Task: estimate the r2SCAN meta-GGA result for PtRh3 (space group Pm-3m).
Answer: phonon-limited resistivity at 300 K 5.9 μΩ cm

Q: What does DFT (PBEsol) give for Zr₂TaNbO₈F₂ (space group P2)?
A: The static dielectric constant is 26.6.